DFT results

compound, symmetry, method, G_Hill [GPa], Hill-averaged Young's modulus [GPa], Hill-averaged Poisson ratio, longitudinal sound velocity v_l (polycrystalline) [km/s], aggregate shear-wave velocity V_S [km/s], Debye temperature from elastic wave velocities [K]
orthorhombic In8GaBi2, "Immm, #71", PET-OMAD-S (machine-learned potential), 7.16, 20.30, 0.417, 2.524, 0.950, 107.3